{"formula": "Ag3Bi", "sg": "Pmmn", "xc": "r2SCAN", "stiffness matrix element C44 [GPa]": 6.3, "stiffness matrix element C55 [GPa]": 25.9, "stiffness matrix element C66 [GPa]": 25.0}
{"formula": "Cu4SnSb", "sg": "F-43m", "xc": "r2SCAN", "N(E_F) including spin-orbit coupling [per eV per atom]": 0.29}
{"formula": "LiLa2TaO6", "sg": "P21/c", "xc": "r²SCAN+SOC", "spin-splitting energy ΔE (VB) [meV]": 0.00, "valence-band spin-splitting strength α_v [eV Å]": 0.00, "conduction-band spin splitting [meV]": 0.00, "conduction-band spin-splitting coefficient α [eV Å]": 0.00}
{"formula": "Ir4SbSn3Sr2", "sg": "P-4m2", "case": "119Sn Mössbauer parameters", "xc": "r2SCAN", "average isomer shift relative to CaSnO3 or SnO2 [mm/s]": 1.58}
{"formula": "H2I2Sn", "sg": "C2/m", "xc": "r²SCAN+rVV10 shifted to the HSE06 gap", "calculated absorption onset energy minus bandgap [eV]": 0.54, "direct absorption edge (α = 10 μm⁻¹) [eV]": 3.28, "absorption coefficient at 589 nm from direct transitions [per μm]": 0.00, "theoretical maximum power conversion efficiency of a 0.5 μm thick solar cell from direct absorption [%]": 6.9}
{"formula": "Mn3O16P4Sn", "sg": "Pm", "xc": "r²SCAN+U", "bulk/shear modulus ratio": 1.12, "speed of sound (longitudinal) [km/s]": 5.10, "sound velocity v_T (shear mode) [km/s]": 3.25, "average speed of sound [km/s]": 3.57, "Debye temperature (Θ_D) [K]": 465, "κ_min [W m⁻¹ K⁻¹]": 1.2}
{"formula": "CaS4SiSn", "sg": "P21/m", "xc": "r²SCAN+rVV10", "enthalpy of formation [eV atom⁻¹]": -1.15}
{"formula": "CoO6RhSr3", "sg": "C2/c", "xc": "r²SCAN+U", "mean net atomic charge of Sr from Bader analysis [e]": 1.59, "mean net atomic charge of Co from Bader analysis [e]": 1.32, "mean net atomic charge of Rh from Bader analysis [e]": 1.49, "mean net atomic charge of O from Bader analysis [e]": -1.26}
{"formula": "AgAlCr4S8", "sg": "F-43m", "xc": "r2SCAN", "Ag 4d orbital occupancy per atom": 9.7, "VBM-referenced center of mass of the occupied Ag 4d partial DOS [eV]": -3.31, "Al 3p orbital occupancy per atom": 1.6, "Cr 3d orbital occupancy per atom": 4.7, "VBM-referenced center of mass of the occupied Cr 3d partial DOS [eV]": -2.04, "S 3p orbital occupancy per atom": 4.7}
{"formula": "O2Sr", "sg": "Pnma", "xc": "r2SCAN", "conduction-band density-of-states effective mass [mₑ]": 1.7, "effective density of states at the conduction band edge at 300 K [cm^-3]": 5.6e+19, "energy separation between the two lowest conduction bands [eV]": 0.00, "m_h* [mₑ]": 1.6, "hole density-of-states effective mass [mₑ]": 3.4, "effective valence band density of states (300 K) [cm^-3]": 1.6e+20}
{"formula": "InLaPd6", "sg": "P4/mmm", "xc": "r2SCAN", "modulus of rigidity (G) [GPa]": 43.7, "E-modulus [GPa]": 118, "Poisson's ratio (μ)": 0.35, "crystallographic density D_x [g/cm³]": 10.7, "bulk modulus (K) [GPa]": 134, "universal anisotropy index A^U": 0.48}
{"formula": "Rb2TlAsF6", "sg": "R3", "xc": "r2SCAN", "conduction-band density-of-states effective mass [mₑ]": 1.9, "effective density of states at the conduction band edge at 300 K [cm^-3]": 6.4e+19, "energy separation between the two lowest conduction bands [eV]": 0.32, "m_h* [mₑ]": 1.4, "hole density-of-states effective mass [mₑ]": 1.4, "effective valence band density of states (300 K) [cm^-3]": 4.3e+19}